Within LAK on r²SCAN geometries, an O atom (bonded to 2 In and 1 Zn; 2.96 Å from the defect) at an O vacancy (charge +2; the missing O was bonded to 2 In and 1 Ga; nearest metals Ga at 2.0 Å, In at 2.4 Å, Zn at 2.8 Å, Ga at 2.8 Å and In at 2.8 Å) in amorphous InGaZnO4 of low density (4.75 g/cm³) (remark: such values missed their lab check; a learned potential made the glass; includes a lasting rearrangement of the glass) is found to have a C_Q (e²qQ/h) of ¹⁷O of 4.24 MHz.